Calculated properties

| Formula | Symmetry | System | Method | Remark | Result |
|---|---|---|---|---|---|
| quartz (SiO₂) | P3₂21 | C–F complex (C(O)–Fᵢ), charge +1, atom: Si with 3 O at 1.59 to 1.60 Å and 1 C at 1.91 Å, 1.9 Å from the defect | PBEsol ΔSCF on r²SCAN geometries | such values missed their lab check; the frozen core may make Si's shifts 10 to 20% too large; less sure, as charge may have moved towards the hole | core-level Si 2p binding-energy shift (relative to the perfect crystal) 0.83 eV |
| amorphous InGaZnO4 of low density (5.24 g/cm³) | - | Zn atom (bonded to 4 O; 2.82 Å from the defect) at interstitial H (charge -1; as a hydroxyl; nearest metals In at 2.4 Å, In at 2.5 Å, Zn at 2.6 Å, Zn at 2.8 Å and Ga at 3.1 Å) | r²SCAN | such values missed their lab check; a learned potential made the glass; metals trap two of the electrons, and in HSE06 such forms are almost never as stable as charge +1; includes a lasting rearrangement of the glass | quadrupole coupling C_Q of ⁶⁷Zn 19.3 MHz; field-gradient asymmetry η 0.47 |